First-principles data

- wurtzite GaN (space group P63mc), nitrogen–aluminum complex (N(i)–Al(Ga)), charge +2, spin 1/2, about C1 symmetry, nucleus: Ga with 4 N at 1.89 to 2.06 Å, 2.84 Å from the atom with the most spin: HSE06 (remark: the isotropic part lacks core polarization) isotropic ⁶⁹Ga hyperfine coupling a 64.3 MHz, axial ⁶⁹Ga hyperfine coupling b (A∥ = a + 2b) 23.9 MHz